## single Sn adatom on bare CoSi2(111), ending in a Si-Co-Si trilayer
r²SCAN+rVV10 results
remark: this method missed its lab check on barriers
adatom migration barrier for hopping in the most favorable direction: 0.625 eV

## single Co adatom on graphene under 3% of biaxial tension
PBEsol results
remark: the same calculation in r2SCAN+rVV10 missed its lab check on barriers
adatom migration barrier for hopping in the most favorable direction: 0.740 eV

## single Cr adatom on F-terminated Si(111) (one F per surface Si atom)
HSE06//r²SCAN+rVV10 results
remark: the same calculation in r2SCAN+rVV10 missed its lab check on barriers; the program warned about an electronic state; an idealized termination
adatom migration barrier for hopping in the most favorable direction: 0.112 eV

## a single W adatom on Ru(0001) with a quarter monolayer of O
r²SCAN+rVV10 results
remark: not checked against measurements; the adatom is metastable, as it's lower once it enters or rearranges the surface; it may sink or react before it hops; the slab's magnetism may be an artefact; the added element's arrangement is assumed
adatom migration barrier for hopping in the most favorable direction: 1.484 eV